YScSe3 (space group Pnma), at 300 K by r2SCAN -> κ_ph ∥ a 1.9 W m-1 K-1, lattice contribution to the b-axis thermal conductivity 1.6 W m-1 K-1, phonon thermal conductivity parallel to c 1.5 W m-1 K-1